First-principles data

We ran r2SCAN meta-GGA on substitutional O on the F site in cubic calcium difluoride (charge -1) (remark: such values missed their lab check, which had only other elements) and found that its ΔE<sub>B</sub>(Ca 2p) relative to the perfect crystal (initial state, mean of 4 atoms 2.2 Å from the defect centre) is -1.15 eV, its ΔE<sub>B</sub>(F 1s) relative to the perfect crystal (initial state, mean of 6 atoms 2.8 Å from the defect centre) is -0.70 eV and its ΔE<sub>B</sub>(F 1s) relative to the perfect crystal (initial state, mean of 5 atoms 3.8 Å from the defect centre) is -0.54 eV.